* rhombohedral Na₂O₆TeZr (112̄0) surface in R3̄, no. 148, 11.1 Å thick film: DFT-HSE06 calculated bandgap 4.1 eV
* monoclinic AsGa₃InN₃ in Cm, no. 8: OFR2 calculated bandgap 0.0 eV
* tetragonal CuPd₂Ta in I4/mmm, no. 139: DFT-PBEsol calculated bandgap 0.0 eV
* In₂MgSc₃, thin (110)-oriented layer, around 8 angstroms thick, outermost indium swapped out for thallium: DFT-r2SCAN calculated bandgap 0.0 eV
* InSbSe2 in R-3m, (11-20) surface, 6.2 Å film: DFT-r2SCAN calculated bandgap 0.0 eV
* orthorhombic Ga₂Ge₂InLu₃Ni in Amm2, no. 38: DFT-r2SCAN calculated bandgap 0.0 eV
* hexagonal CoGeW in P6̄2m, no. 189: DFT-PBEsol calculated bandgap 0.0 eV
* La2FeSnO6 in R-3, (11-20) surface, 5.8 Å film: DFT-HSE06 (remark: not the ground state) calculated bandgap 1.1 eV
* triclinic AuBr₂I₃K₂ in P1̄, no. 2: mBEEF calculated bandgap 0.5 eV
* CoNiCu2 in R3m, (11-20) surface, 5.0 Å film: DFT-HSE06 calculated bandgap 0.0 eV
* monoclinic As₂Ga₂In₃PSb₂ in C2, no. 5: DFT-r2SCAN (remark: doubtful: the gap is so narrow that the bands may be crossed or inverted) calculated bandgap 0.1 eV
* BeCdSnSiP4 in I-4: MS2 calculated bandgap 1.2 eV
* orthorhombic AsRhS (010) surface in Pmn2₁, no. 31, 9.4 Å thick film: PBEsol+DMFT calculated bandgap 0.0 eV; vs experiment: bulk AsRhS (phase not stated): band gap 1.2 eV
* Sr2Mg2GaSn in P21/m: HISS calculated bandgap 0.0 eV
* UCuGe in P-6m2, (11-20) surface, 4.1 Å film: DFT-HSE06 calculated bandgap 0.0 eV
* IrMgZn, thin (110)-oriented layer, around 9 angstroms thick, outermost magnesium swapped out for aluminum: DFT-HSE06 calculated bandgap 0.0 eV
* Mn3PtNi4 in Cmmm: r2SCAN+rVV10 calculated bandgap 0.0 eV
* half-Heusler HfPtPb in F-43m: HISS calculated bandgap 1.0 eV
* WMo2Ge6 in Immm, (010) surface, 12.3 Å film: DFT-HSE06 calculated bandgap 0.0 eV
* CdHg5O6 in P-1: HSE06+D3(BJ) calculated bandgap 1.7 eV
* Pt8Al in I4/mmm, (100) surface, 4.1 Å film: HSEsol calculated bandgap 0.0 eV
* O₂Si, thin (101̄1)-oriented layer, around 14 angstroms thick, outermost oxygen swapped out for selenium: HISS calculated bandgap 3.0 eV
* orthorhombic Ba₂GaSe (001) surface in Cmcm, no. 63, 6.8 Å thick film: vdW-DF-cx calculated bandgap 0.0 eV
* monoclinic Mo₅W₇ (100) surface in C2/m, no. 12, 13.3 Å thick film: DFT-HSE06 calculated bandgap 0.0 eV
* trigonal Mg₂P₂Sr (112̄0) surface in P3̄m1, no. 164, 6.4 Å thick film: mBEEF calculated bandgap 1.4 eV
* monoclinic MoN₂WZr (010) surface in Cc, no. 9, 10.4 Å thick film: DFT-PBEsol calculated bandgap 0.0 eV
* triclinic S₂Se₂SnTi in P1̄, no. 2: HSE06+D3(BJ) calculated bandgap 0.0 eV
* monoclinic As₂MgSb₂Si₂Zn in C2, no. 5: DFT-HSE06 calculated bandgap 1.1 eV
* tetragonal N₄NbTiZr₂ (110) surface in P4mm, no. 99, 11.1 Å thick film: DFT-HSE06 calculated bandgap 0.0 eV
* orthorhombic InNOZn (100) surface in Pca2₁, no. 29, 14.7 Å thick film: DFT-PBEsol calculated bandgap 0.4 eV
* TlAlPo2 in I4/mcm: HSE12 calculated bandgap 0.6 eV
* hexagonal AsSc₂Te (112̄0) surface in P6₃/mmc, no. 194, 7.8 Å thick film: HSE12 calculated bandgap 0.0 eV